C₁₂H₁₂I₃N₂Sb in P1̄ by r2SCAN+rVV10 -> gap slope with pressure -238 meV/GPa, calculated gap slope with log volume 2.00 eV, calculated least direct gap slope with log volume 2.00 eV, hydrostatic bulk modulus 8.4 GPa
CaFeAuP in P4/nmm by DFT (r2SCAN) -> shear modulus 33.9 GPa, Young's modulus 88.7 GPa, Poisson ratio 0.31, density 7.18 g/cm³, hydrostatic bulk modulus 73.9 GPa, universal anisotropy index 1.7
Fr₃MnH₆ in Fm3̄m by DFT (r2SCAN) -> sizes of spin moments (with spin-orbit coupling, Mn) 3.00 μB, net spin moment (with spin-orbit coupling) 3.99 μB per formula unit
Cs₂Pu₂Cl₇ in Cmmm by r2SCAN+U -> sizes of spin moments (with spin-orbit coupling, Pu) 5.03 μB, net spin moment (with spin-orbit coupling) 10.73 μB per formula unit
LaMgCuGa in F4̄3m by DFT (r2SCAN) -> interband ε2 (0.5 eV) 6.9, interband ε2 (0.75 eV) 16, interband ε2 (1 eV) 24, interband ε2 (1.25 eV) 26, interband ε2 (1.5 eV) 29, interband ε2 (2 eV) 20
Ti₅Fe₄Ni in P4/mmm by DFT (r2SCAN) -> wavelength (dip in reflectance) 510 nm, reflectance (dip in reflectance) 51 %
AlTe in R3̄m by r2SCAN+rVV10 -> energy above hull 4 meV/atom, cohesive energy 3.56 eV/atom, density 4.09 g/cm³, formation energy with spin-orbit coupling -0.429 eV/atom
LaMg₄Ni₂ in Cmmm by DFT (r2SCAN) -> states at the Fermi level 0.59 per eV per atom
Ba2CaRhO6 in Fm-3m by DFT (r2SCAN) -> mean electron effective mass 1.00 electron masses
K3Li2Ba3Al4O2(BO3)6F in P-62c by DFT (r2SCAN) -> mean Bader basin volume (F) 16.0 Å³
Ba₄Ag₂O in I4/mmm by DFT (r2SCAN) -> formation energy -0.89 eV per atom
Ti₃PdC in I4/mcm by DFT (r2SCAN) -> reflectance (450 nm) 54 %, reflectance (550 nm) 46 %, reflectance (633 nm) 49 %, reflectance (650 nm) 50 %